{"compound": "CH3C(N)NH adsorbed on Al/Co-terminated CoAl(110)", "method": "RPBE//rev-vdW-DF2", "remark": "the same calculation in rev-vdW-DF2 missed its lab check", "formation energy (against CH4(g), NH3(g) and H2(g)) [eV]": 2.82}
{"compound": "CH3C(CH2)NC(CH2)N on Ni/Si-terminated NiSi(111)", "method": "rev-vdW-DF2", "remark": "this method missed its lab check", "formation energy (against CH4(g), NH3(g) and H2(g)) [eV]": 4.19}
{"compound": "interstitial O2 molecule in amorphous In-Ga-Zn oxide (In:Ga:Zn = 5:1:6)", "system": "at a site beside a void where it rests at charge 0 as a triplet O2 molecule, with O bonded to In at 2.64 Å, and O bonded to Zn at 2.29 Å, Zn at 2.38 Å, Fermi level at the conduction band minimum, against O2 gas", "method": "DD-PBE0", "remark": "a learned potential made the glass; not checked against measurements, and a related check on crystals missed; without dispersion; one site in one model; includes a lasting rearrangement of the glass", "formation energy (charge -1) [eV]": 0.40, "formation energy (charge -2) [eV]": -0.76}
{"compound": "single F-for-O substitution in an amorphous oxide with cation composition In:Ga:Zn = 1:2:1", "system": "at an O site with original bond lengths of 1.87 and 1.91 Å (Zn–O) and 1.99 Å (In–O), EF at the CBM, relative to ½F2 and ½O2", "method": "HISS", "remark": "a learned potential made the glass; not checked against measurements; one site in one model", "formation energy (charge +1) [eV]": -0.11}
{"compound": "CH3O adsorbed on Si-terminated MnP-type RhSi(011) (axes b < a < c)", "method": "r²SCAN+rVV10//rev-vdW-DF2", "remark": "the same calculation in rev-vdW-DF2 missed its lab check", "formation energy (against CH4(g), H2O(g) and H2(g)) [eV]": -0.20}
{"compound": "oxygen vacancy (V_O) close to the interface between amorphous HfO2 and amorphous In2O3", "system": "1.6 Å into a-In2O3 from interface 2, 4 In neighbors (EF = E_VBM of a-In2O3, μ set by O2 molecules)", "method": "r2SCAN meta-GGA", "remark": "one site in one model; a nearby site is lower; a lower state of another sort isn't counted; not converged with the cell's size; a lower structure may be missing; not checked against measurements", "formation energy (charge +2) [eV]": -0.50}
{"compound": "F_O defect in amorphous Ga2O3", "system": "O position with first-shell Ga at 1.82, 1.91, 1.95 Å in the undefected host, EF at the CB minimum, (1/2)F2 and (1/2)O2 as energy references", "method": "HISS", "remark": "a learned potential made the glass; not checked against measurements; one site in one model", "formation energy (charge +1) [eV]": 0.52}
{"compound": "Ru(Me-amd)(CO) adsorbed on Ru(0001)", "system": "Me-amd: N,N'-dimethylacetamidinate", "method": "rev-vdW-DF2", "remark": "this method missed its lab check", "formation energy (against Ru(s), CH4(g), NH3(g), H2O(g) and H2(g)) [eV]": 4.54}
{"compound": "N on O's site in amorphous InGaZnO4 of low density (4.75 g/cm³)", "system": "at an O site originally bonded to Ga at 1.83 Å, In at 2.10 Å, In at 2.21 Å, Fermi level at the conduction band minimum, against ½N2 and ½O2", "method": "DD-PBE0", "remark": "a learned potential made the glass; not checked against measurements, and a related check on crystals missed; one site in one model", "formation energy (charge +1) [eV]": 7.11, "formation energy (charge -1) [eV]": 3.51}
{"compound": "one N atom replacing one O atom in amorphous Ga-Zn oxide (Ga:Zn atomic ratio 1:5)", "system": "parent site O, CN = 3: Ga 1.80 Å, Zn 1.89 Å, Zn 1.98 Å, Fermi level: CBM, references: ½N2, ½O2", "method": "HISS", "remark": "a learned potential made the glass; not checked against measurements, and a related check on crystals missed; one site in one model", "formation energy (charge +1) [eV]": 6.57, "formation energy (charge -1) [eV]": 4.26}
{"compound": "NH2 on Cl-precovered Rh(111) (4.0 Cl/nm²)", "system": "1.01 nm² of surface per periodic cell", "method": "r²SCAN+rVV10//rev-vdW-DF2", "remark": "the same calculation in rev-vdW-DF2 missed its lab check on clean surfaces; the slab's lower magnetic state isn't used", "formation energy (against NH3(g) and H2(g)) [eV]": -0.47, "change in adsorption energy from the clean surface (positive if weaker) [eV]": 0.10}
{"compound": "SiBr2I adsorbed on Si-terminated Mo3Si(110)", "method": "rev-vdW-DF2", "remark": "this method missed its lab check", "formation energy (against HBr(g), SiH4(g), HI(g) and H2(g)) [eV]": -4.19}
{"compound": "Co(iPr-dad) adsorbed on Si-terminated CoSi2(111)", "system": "iPr-dad: 1,4-diisopropyl-1,4-diazabutadiene", "method": "optB88-vdW//rev-vdW-DF2", "remark": "the same calculation in rev-vdW-DF2 missed its lab check", "formation energy (against Co(s), CH4(g), NH3(g) and H2(g)) [eV]": 5.27}
{"compound": "amorphous indium gallium oxide (In:Ga = 2:1 in atomic ratio) with interstitial oxygen", "system": "incorporated as peroxide when the defect charge is 0, one O forming bonds of 2.15 and 2.15 Å to In, the other of 1.93 Å to Ga and 2.30 Å to In, Fermi level at the CB minimum, chemical potential set by ½O2", "method": "HSE06 hybrid DFT", "remark": "a learned potential made the glass; not checked against measurements, and a related check on crystals missed; a single hole may be bound too weakly; one site in one model", "formation energy (charge -1) [eV]": 1.22}
{"compound": "oxygen vacancy near the interface between Al2O3 and As-terminated In0.5Ga0.5As(001)", "system": "4.1 Å into the amorphous Al2O3 from interface 1, the upper As-terminated (001) face of In0.5Ga0.5As against Al2O3, at a site bonded to 3 Al, Fermi level at the VBM of In0.5Ga0.5As, against O2 molecules", "method": "r2SCAN meta-GGA", "remark": "one site in one model; not converged with the cell's size; not checked against measurements", "formation energy (charge 0) [eV]": 6.51}
{"compound": "adsorbed CCHCHCC(C)O on Ir(211)", "method": "RPBE//rev-vdW-DF2", "remark": "the same calculation in rev-vdW-DF2 missed its lab check", "formation energy (against CH4(g), H2O(g) and H2(g)) [eV]": 8.69}